First-principles data

At the r²SCAN level, the (110) surface of U3Si2C2 (I4/mmm) (ending in U3Si2C2 over U3Si2C2) shows a surface relaxation Δz of the outer C atoms (relative to the slab center, outward positive) of -0.13 Å, a surface relaxation Δz of the outer Si atoms (relative to the slab center, outward positive) of 0.10 Å and a surface relaxation Δz of the outer U atoms (relative to the slab center, outward positive) of -0.10 Å.